r²SCAN gives NiP4 (P21/c) an orbital-resolved DOS at E$_F$ for Ni 3d (eV⁻¹ per Ni atom) of 0.83 and an orbital-resolved DOS at E$_F$ for P 3p (eV⁻¹ per P atom) of 0.25.

r²SCAN gives ScMg3 (Pm-3m) an orbital-resolved DOS at E$_F$ for Sc 3d (eV⁻¹ per Sc atom) of 2.60.

r²SCAN predicts that Nb2VRu5B2 (P4/mbm) has an orbital-resolved DOS at E$_F$ for Nb 4d (eV⁻¹ per Nb atom) of 0.42, an orbital-resolved DOS at E$_F$ for V 3d (eV⁻¹ per V atom) of 0.37, an orbital-resolved DOS at E$_F$ for Ru 4d (eV⁻¹ per Ru atom) of 0.17 and an orbital-resolved DOS at E$_F$ for B 2p (eV⁻¹ per B atom) of 0.030.

r²SCAN gives Au4 Ca3 In1 (R$\bar{3}$m) an orbital-resolved DOS at E$_F$ for Ca 3d (eV⁻¹ per Ca atom) of 0.39, an orbital-resolved DOS at E$_F$ for Au 5d (eV⁻¹ per Au atom) of 0.045, an orbital-resolved DOS at E$_F$ for In 5s (eV⁻¹ per In atom) of 0.037 and an orbital-resolved DOS at E$_F$ for In 5p (eV⁻¹ per In atom) of 0.77.